wolfram (W) (space group Im$\bar{3}$m), [010] step on the (100) surface, no reconstruction, monolayer-high, from the (901) vicinal surface with 14.2 Å wide terraces by r2SCAN+rVV10 on rescaled PBEsol geometries (remark: this method missed its lab check; not converged with the slab's thickness or the k-mesh; the unreconstructed terrace may be unstable against steps) => step energy per repeat unit along the edge -120 meV, step energy per unit length -38.0 meV/Å